First-principles data

When the initial uptake of HfCl4 after the inhibitor diethyl disulfide (100 Pa; a layer with a one-molecule gap in each cell wherever it stays) on clean W(110) vs. a-Si₃N₄ bearing 4.3 NH₂/nm² and 4.3 NH/nm² (under 10 Pa of precursor) is calculated with transition-state theory on rev-vdW-DF2//r2SCAN+rVV10 (no better than guessing on published processes) (remark: this method missed its lab check on sticking probabilities; first steps on ideal surfaces, not a film's selectivity; one patch of a glass that a learned potential made; the slab has a lower form; this approach missed its lab check on selectivity; uptake on Si3N4 may be too high; uptake on W(110) is rough), the decadic logarithm of the uptake rate ratio r(W(110))/r(Si₃N₄) at 150 °C is -0.7, the decadic logarithm of the uptake rate ratio r(W(110))/r(Si₃N₄) at 250 °C is -1.3 and the decadic logarithm of the uptake rate ratio r(W(110))/r(Si₃N₄) at 350 °C is -1.9.